Within r²SCAN+rVV10, an isolated slab with 6 metal-atom layers built from bulk ferroelectric Pca21 HfO2 in the (001) orientation (polar axis c, 1×2 cell, with 2 × (OH⁻ added on the positive face and H⁺ added on the negative face), doped with 2 In for Hf and 1 O vacancy per 52 Å² cell, dopants in the outermost cation layer at the polarization's negative face) (remark: not checked against measurements) is found to have a solution energy (taking up bixbyite In2O3 and giving off monoclinic HfO2) of -0.275 eV per In.